First-principles data

[r2SCAN+U] spinel Ni₂GeO₄: gain of a non-collinear order over the lowest collinear one = 0.6 meV per magnetic atom, gain of a non-collinear order with the crystal held = 0.6 meV per magnetic atom, gain of a non-coplanar order over the lowest flat or collinear one = 0.0 meV per magnetic atom, gain of the lowest order found, collinear or not, over the try's own = 1.2 meV per magnetic atom, angle between the nearest spins that lie on no one line = 45 °, net moment per magnetic atom with spins free to turn = 0.00 μB